DFT results

Compound, Case, Theory, Remark, ²H quadrupole coupling constant C_Q [MHz], EFG tensor asymmetry
amorphous InGaZnO4 (cooled at 270 K/ps), "H atom (neighbours In at 1.72 Å (which has 4 O); nearest O at 2.83 and 2.93 Å) at interstitial H (charge -1; as H on metal; nearest metals In at 1.7 Å, Zn at 3.0 Å, Ga at 3.2 Å, Zn at 3.4 Å and Zn at 3.5 Å)", DFT-r2SCAN, "such values missed their lab check, which had only other elements; a learned potential made the glass; usually not the lowest form at this charge", 0.061, 0.02